Computed values

crystal & symmetry & functional & result \\
\hline
In$_{5}$GaSbAs$_{5}$ & P3m1, No. 156 & MACE-MPA-0 (machine-learned potential) & bulk modulus K 51 GPa \\
Ni$_{3}$Cd$_{4}$ & C2/m, No. 12 & r2SCAN & density of states at the Fermi level 0.595 states/eV per atom \\